Calculated properties

Crystal	Symmetry	Case	Theory	Result
kesterite Ag₂GeSe₄Zn	-	-	r2SCAN	single-axis rms displacement u_rms (Ag, 0 K) 0.056 Å; single-axis rms displacement u_rms (Zn, 0 K) 0.052 Å; single-axis rms displacement u_rms (Ge, 0 K) 0.042 Å; single-axis rms displacement u_rms (Se, 0 K) 0.046 Å
tetragonal MgN₂Sn	No. 122	p-type carriers	HSE06 + SOC	thermopower at 300 K for a doping level of 1e+18 cm⁻³ 671 μV/K; thermopower at 300 K for a doping level of 1e+19 cm⁻³ 474 μV/K; thermopower at 300 K for a doping level of 1e+20 cm⁻³ 280 μV/K; thermopower at 300 K for a doping level of 1e+21 cm⁻³ 110 μV/K
orthorhombic LiN₃Si₂	No. 36	at T = 300 K	r2SCAN	lattice thermal conductivity (k_L) 62 W m-1 K-1; lattice thermal conductivity without isotope scattering 65 W m-1 K-1; lattice thermal conductivity κ_L for 100 nm grains 27 W m-1 K-1; phonon thermal diffusivity D_ph 25 mm²/s; volumetric heat capacity at constant volume 2.45 MJ/(m³ K); mode-heat-capacity-weighted average anharmonic linewidth as a percentage of frequency 0.39
monoclinic Cr₂S₄V	No. 8	-	r2SCAN and HSE06	46 component of the elastic stiffness tensor in Voigt notation 13.0 GPa
C15 TaV₂	-	V(2p) photoemission peak, reference: vanadium, in space group 229	r2SCAN	Fermi-referenced E_B 511.77 eV; XPS binding energy shift -0.33 eV; initial-state contribution to the binding energy shift -0.44 eV; final-state contribution to the core-level shift 0.11 eV
tetragonal BiLaO₂Te	No. 107	-	HSE06 + SOC	thermopower S (undoped, a direction, 600 K) -231 μV/K; thermopower S (undoped, a direction, 900 K) -49 μV/K; thermopower S (undoped, c direction, 600 K) -865 μV/K; thermopower S (undoped, c direction, 900 K) -685 μV/K
monoclinic Ag₂Cu₃F₈	No. 12	-	r2SCAN and HSE06	static dielectric constant 7
orthorhombic CoGaMn₂	No. 44	-	r2SCAN	phonon free energy at 50 K 35 meV per atom; phonon free energy at 100 K 33 meV per atom; phonon free energy at 200 K 18 meV per atom; phonon free energy at 298 K -8 meV per atom; phonon free energy at 600 K -128 meV per atom; phonon free energy at 1000 K -347 meV per atom